CaY2Ge4O12 [Cmme, No. 67]; r2SCAN; volume 13.4 Å³ per atom